According to LDA on r2SCAN+rVV10 geometries, a slab model of the tetragonal Hf0.5Zr0.5O2 (100) surface (P42/nmc, free-standing, 8 cation layers) (indexed on a 3.6 × 3.6 × 5.2 Å cell, Hf and Zr in alternate planes, in-plane lattice relaxed, with areas as cut, bare) (remark: not checked against measurements) has an E_rel of the parent crystal (reference: bulk monoclinic P21/c) of 84.5 meV per cation.

At the one-shot HSE06 on r2SCAN+rVV10 orbitals and geometries level, a free-standing (100) film of 8 cation layers cut from tetragonal (P42/nmc) ZrO2 (indexed on a 3.6 × 3.6 × 5.2 Å cell, with 1 NH3 taken up on each face per 37 Å² cell) (remark: not checked against measurements) shows an E_rel of the parent crystal (reference: bulk monoclinic P21/c) of 96.6 meV per cation.

At the r2SCAN+rVV10 level, a free-standing (011) film of 5 cation layers cut from polar orthorhombic (Pmn21) HfO2 (indexed on a 3.4 × 5.1 × 3.8 Å cell, with 1 × (F⁻ added on the positive face and O replaced by F on the negative face) per 43 Å² cell) (remark: not checked against measurements) shows an E_rel of the parent crystal (reference: bulk monoclinic P21/c) of 109.9 meV per cation.